Calculated properties

Calculations on the gas-phase reaction BH2(OiPr) → BH3 + Me2CO with r2SCAN-D4//PBE0-D3(BJ) (remark: not checked against measurements) yield a 298 K reaction enthalpy of 205.7 kJ mol⁻¹.
With r2SCAN-D4//ωB97X-D3(BJ), we obtain for gas-phase ligand exchange between WO₂Cl₂ and Zn(C₂H₅)₂ to form WO₂(C₂H₅)Cl and Zn(C₂H₅)Cl (remark: not checked against measurements) a ΔHr(T = 298 K) of -48.9 kJ mol⁻¹.
With ωB97M(2)//PBE0-D3(BJ), we obtain for the gas-phase reaction NiF2 + SiH4 → NiHF + SiH3F (remark: not checked against measurements) a 298 K reaction enthalpy of -17.3 kJ mol⁻¹.
Calculations on the gas-phase reaction Ir(MeCp)(chd) → Ir(chd) + MeCp (chd: 1,3-cyclohexadiene) with PBE0-D3(BJ) (remark: not checked against measurements) yield a ΔHr(T = 298 K) of 514.8 kJ mol⁻¹ and a reaction entropy ΔS at T = 298 K and p = 1 bar of 219 J/(mol K).
With CCSD(T)//PBE0-D3(BJ), we obtain for the gas-phase reaction SiCl3CH2CHCH2 → CH2CHCH2 + SiCl3 (remark: not checked against measurements; the program warned about an electronic state) a ΔHr(T = 298 K) of 326.9 kJ mol⁻¹.
With PBE0-D3(BJ)//ωB97X-D3(BJ), we obtain for the gas-phase reaction between MoO₂Cl₂ and Si₂H₆ yielding the addition product MoO(SiH₃O)(SiH₃)Cl₂ (remark: not checked against measurements) a ΔHr(T = 298 K) of -54.5 kJ mol⁻¹.
With rev-vdW-DF2//PBE0-D3(BJ), we obtain for the gas-phase reaction cyclo[CH(CH2CH3)CH2CH2CH2CH2CH2] → cyclo[CH(CH2CH3)CH2CH2CH2CHCH] + H2 (remark: not checked against measurements) a ΔHr(T = 298 K) of 109.4 kJ mol⁻¹.
With r2SCAN-D4//PBE0-D3(BJ), we obtain for the gas-phase reaction CuF → Cu + F a ΔHr(T = 298 K) of 413.3 kJ mol⁻¹.
With PBE0-D3(BJ)//ωB97X-D3(BJ), we obtain for the O-atom transfer MoI₄(g) + N₂O(g) → MoOI₄(g) + N₂(g) (remark: the same calculation in ωB97M-V missed its lab check on transition metals' reaction enthalpies) a ΔHr(T = 298 K) of -211.1 kJ mol⁻¹.
With PBE0-D3(BJ), we obtain for the gas-phase reaction B(OMe)3 + HF → BF(OMe)2 + MeOH (remark: not checked against measurements) a 298 K reaction enthalpy of -11.9 kJ mol⁻¹ and a reaction entropy ΔSr (298 K, 1 bar) of 38 J/(mol K).
With PW6B95-D3(BJ)//ωB97X-D3(BJ), we obtain for gas-phase ligand exchange between BCl₃ and BH₃ to form BHCl₂ and BH₂Cl (remark: not checked against measurements) a ΔHr(T = 298 K) of -28.5 kJ mol⁻¹.
With CCSD(T)//PBE0-D3(BJ), we obtain for the gas-phase reaction InI3 + HF → InFI2 + HI (remark: not checked against measurements) a 298 K reaction enthalpy of 88.7 kJ mol⁻¹.
With PBE0-D3(BJ), we obtain for the gas-phase reaction Si(NEt2)4 + HF → SiF(NEt2)3 + HNEt2 (remark: not checked against measurements) a 298 K reaction enthalpy of -101.2 kJ mol⁻¹ and a reaction entropy ΔSr (298 K, 1 bar) of 76 J/(mol K).
With ωB97M-V//PBE0-D3(BJ), we obtain for the gas-phase reaction BiH2(NEt2) → BiH + HNEt2 (remark: not checked against measurements; spin-orbit coupling is treated only roughly) a 298 K reaction enthalpy of -30.2 kJ mol⁻¹, a Gibbs free energy change of the reaction at 298 K and 1 bar of -72 kJ mol⁻¹, a Gibbs free energy change of the reaction at 500 K and 1 bar of -100 kJ mol⁻¹ and a Gibbs free energy change of the reaction at 700 K and 1 bar of -128 kJ mol⁻¹.
Calculations on the gas-phase abstraction InCl3 + CH3 → InCl2 + CH3Cl with ωB97M-V//ωB97X-D3(BJ) yield a ΔHr(T = 298 K) of 5.5 kJ mol⁻¹, a Gibbs free energy of reaction at 100 °C and 1 bar of 0.0 kJ mol⁻¹, a Gibbs free energy of reaction at 200 °C and 1 bar of -1.3 kJ mol⁻¹, a Gibbs free energy of reaction at 300 °C and 1 bar of -2.3 kJ mol⁻¹ and a Gibbs free energy of reaction at 400 °C and 1 bar of -3.2 kJ mol⁻¹.
Calculations on the gas-phase reaction Zn(nPr)Cl → ZnHCl + propene with CCSD(T)//PBE0-D3(BJ) (remark: not checked against measurements) yield a 298 K reaction enthalpy of 107.8 kJ mol⁻¹.
With CCSD(T)//ωB97X-D3(BJ), we obtain for ligand exchange between AlF₃ and SiH₃N(CH₃)₂ to give Al(N(CH₃)₂)F₂ and SiH₃F in the gas phase (remark: not checked against measurements) a ΔHr(T = 298 K) of 2.4 kJ mol⁻¹.
Calculations on the gas-phase reaction SiH4 + HF → SiH3F + H2 with ωB97M(2)//PBE0-D3(BJ) yield a 298 K reaction enthalpy of -109.4 kJ mol⁻¹.
With ωB97M-V//ωB97X-D3(BJ), we obtain for the gas-phase reaction CH3CH2SH + cyclo[CH2SiH2CH2SiH2] → CH3CH2SSiH2CH2SiH2CH3 (second reactant: a molecular model of a carbosilane ring of two Si; surface modeled: a low-k organosilicate) (remark: not checked against measurements) a ΔHr(T = 298 K) of -136.2 kJ mol⁻¹, a Gibbs free energy of reaction at 100 °C and 1 bar of -77.4 kJ mol⁻¹, a Gibbs free energy of reaction at 200 °C and 1 bar of -60.7 kJ mol⁻¹, a Gibbs free energy of reaction at 300 °C and 1 bar of -43.9 kJ mol⁻¹ and a Gibbs free energy of reaction at 400 °C and 1 bar of -27.0 kJ mol⁻¹.
With PBE0-D3(BJ), we obtain for the gas-phase reaction La(dmap)3 + H2O → La(OH)(dmap)2 + Hdmap (dmap: 1-dimethylamino-2-propoxo) (remark: not checked against measurements) a 298 K reaction enthalpy of 46.0 kJ mol⁻¹ and a reaction entropy ΔSr (298 K, 1 bar) of 58 J/(mol K).
Calculations on the gas-phase ligand exchange WF6 + Si2H6 → WHF5 + SiH3SiH2F with PW6B95-D3(BJ)//ωB97X-D3(BJ) (remark: not checked against measurements) yield a ΔHr(T = 298 K) of 54.7 kJ mol⁻¹.
Calculations on the gas-phase silylation Ir(acac)(cod) + SiH4 → Ir(SiH3)(cod) + Hacac (Hacac: acetylacetone (enol), acac: acetylacetonate, cod: 1,5-cyclooctadiene) with ωB97M-V//ωB97X-D3(BJ) (remark: not checked against measurements) yield a ΔHr(T = 298 K) of 166.3 kJ mol⁻¹, a Gibbs free energy of reaction at 100 °C and 1 bar of 141.4 kJ mol⁻¹, a Gibbs free energy of reaction at 200 °C and 1 bar of 134.3 kJ mol⁻¹, a Gibbs free energy of reaction at 300 °C and 1 bar of 127.1 kJ mol⁻¹ and a Gibbs free energy of reaction at 400 °C and 1 bar of 119.9 kJ mol⁻¹.
Calculations on the gas-phase reaction Rh(CH2CHCHCH2)Cp → Rh(CH2CHCHCH2) + Cp with ωB97M-V//PBE0-D3(BJ) (remark: not checked against measurements; unsure, as CCSD(T) disagrees) yield a ΔHr(T = 298 K) of 422.1 kJ mol⁻¹.
With ωB97M(2)//PBE0-D3(BJ), we obtain for the gas-phase reaction TeH(OH) → Te + H2O (remark: not checked against measurements; spin-orbit coupling is treated only roughly) a 298 K reaction enthalpy of 36.0 kJ mol⁻¹.
With ωB97M(2)//PBE0-D3(BJ), we obtain for the gas-phase reaction Zn(C2H5)(hfac) → Zn(hfac) + C2H5 (hfac: hexafluoroacetylacetonate) (remark: not checked against measurements) a ΔHr(T = 298 K) of 288.1 kJ mol⁻¹.
Calculations on the gas-phase reaction AsH2(OH) → AsH + H2O with CCSD(T)//PBE0-D3(BJ) (remark: not checked against measurements) yield a 298 K reaction enthalpy of 111.2 kJ mol⁻¹.
Calculations on the gas-phase reaction Al(CH3)2Cl → Al(CH3)Cl + CH3 with r2SCAN+rVV10//PBE0-D3(BJ) (remark: not checked against measurements) yield a ΔHr(T = 298 K) of 320.7 kJ mol⁻¹.
Calculations on the gas-phase reaction HfCl4 + HOSiH2OSiH2OH → Hf(OSiH2OSiH2OH)Cl3 + HCl (second reactant: a molecular model of a pair of neighbouring silanols; surface modeled: silica) with PBE0-D3(BJ)//ωB97X-D3(BJ) (remark: not checked against measurements; the new group bends back onto the metal, which a surface may not allow) yield a ΔHr(T = 298 K) of -47.9 kJ mol⁻¹.
With CCSD(T)//PBE0-D3(BJ), we obtain for the gas-phase reaction RhCl(PF3)2 → RhCl(PF3) + PF3 (remark: not checked against measurements; spin-orbit coupling is treated only roughly; a ground state's spin is unsure) a ΔHr(T = 298 K) of 215.0 kJ mol⁻¹.
With r2SCAN+rVV10//PBE0-D3(BJ), we obtain for the gas-phase reaction Sc(Me-amd)Cp2 → Sc(Me-amd)Cp + Cp (Me-amd: N,N'-dimethylacetamidinate) (remark: not checked against measurements) a ΔHr(T = 298 K) of 394.7 kJ mol⁻¹.
With r2SCAN-D4//PBE0-D3(BJ), we obtain for the gas-phase reaction SnH3(OiPr) → SnH4 + Me2CO (remark: not checked against measurements) a 298 K reaction enthalpy of 60.9 kJ mol⁻¹.
Calculations on the gas-phase reaction cyclo[C(CH3)CH2CH2CH2CH] → cyclo[C(CH3)CHCH2CH2CH] + H with rev-vdW-DF2//PBE0-D3(BJ) (remark: not checked against measurements) yield a ΔHr(T = 298 K) of 345.2 kJ mol⁻¹.